According to r²SCAN+U, LiCaMg4Cr4Si5O20(AsO4) (I-4c2) has a V/N of 10.1 A^3/atom. According to r²SCAN, V9W3Fe4Sb2 (Imm2) has a V/N of 15.0 A^3/atom. According to r²SCAN, tetragonal Ta-Mn-Ga-Al compound TaMnGa4Al2 (P-4m2, #115) has a ΔH_f of -0.19 eV/atom. According to r²SCAN, monoclinic silver mercury cadmium telluride (AgHgCdTe3) (C2/m, #12) has a ΔH_f of -0.19 eV/atom. At the r²SCAN level, the (100) surface of KBTeO5 (Pna21) (remark: may be polar) shows a surface formation energy of 0.96 J m-2. At the r²SCAN level, the (011) facet of monoclinic nickel palladium silicide (Ni3PdSi4) (P2_1/m, #11) (spin-restricted) shows a work function of 4.70 eV. At the r²SCAN level, tetragonal Ba4SrH4(CN2)3 (P4/mbm, #127) shows a net spin moment of 0.00 μ_B/atom. At the r²SCAN+rVV10 level, Ba2PdF6 (Cmce) shows a net spin moment of 0.00 μ_B/atom. According to r²SCAN, orthorhombic Pt-Ga compound PtGa3 (Cmcm, #63) has a calculated energy band gap of 0.00 eV. At the r²SCAN level, hexagonal Y-Pt-Al compound YPt2Al (P6_3/mmc, #194) shows a volumetric mass density of 11.27 g/cm^3, an E_compound − E_competing phases of 18 meV per atom, a cohesive energy per atom of 6.03 eV/atom and a density of states at the Fermi level of 0.49 per eV per atom. According to r²SCANh, Y7Sc4AlN12 (Cm) has a ΔH_f of -1.88 eV/atom. According to HSE06, orthorhombic calcium oxide (CaO3) (Aea2, #41) has a calculated energy band gap of 4.67 eV. At the r²SCAN level, OsAsP (Pmn21) (elements: metals) shows a lowest antisite pair formation energy of 6.36 eV. According to band alignment in G0W0 (on r²SCAN's bands), the (001) facet of tetragonal potassium lithium oxide (KLiO) (P4/nmm, #129) has an E_vac − E_VBM (G0W0, lowest-energy surface) of 3.09 eV and an EA (G0W0) of -3.01 eV. According to r²SCAN, a neutral Te vacancy defect in trigonal Cr2O9Te3 (P-3c1, #165) (Te-rich) has a ΔE_f of 3.16 eV. At the DD-RSH-CAM with spin-orbit coupling level, CsTl3F4 (Pm) shows an offset of the lowest direct gap above the band gap calculated with DD-RSH-CAM of 0.04 eV. At the G₀W₀@r²SCAN level, trigonal scandium aluminum oxide (Sc4Al2O9) (P-3c1, #165) shows a calculated G₀W₀ quasiparticle band gap of 7.21 eV. According to r²SCAN, hexagonal BiC2Ta2Ti2 (P6_3/mmc, #194) has a net spin moment of 0.00 μ_B/atom. At the the study of adsorption in HSE06 (starting from r²SCAN's structures) level, the (20-1) surface of Ti8O2N3 (C2/m) shows a DFT-HSE06 adsorption energy of atomic hydrogen of -0.95 eV. At the r²SCAN level, a neutral O vacancy defect in monoclinic lanthanum magnesium titanium oxide (La2MgTiO6) (P2_1/c, #14) shows a vacancy-induced change in total magnetic moment of 0.00 μ_B. According to r²SCAN+U, orthorhombic Cr2Mo3O12 has a maximum on-site magnetic moment of 2.36 μ_B, a net magnetization of 0.00 T and a FM stabilisation energy against the most favourable competing order of -9 meV per magnetic atom. At the r²SCAN+rVV10 level, monoclinic AgCuMgSiTe4 (Pc, #7) shows a compression modulus of 49 GPa. At the r²SCAN+rVV10 level, the (001) surface of Cu2GaBTe4 (I-42m) shows a surface formation energy of 0.63 J m-2. At the HSE06 level, orthorhombic O6Te2Zn (Pbcn, #60) shows a calculated energy band gap of 4.10 eV.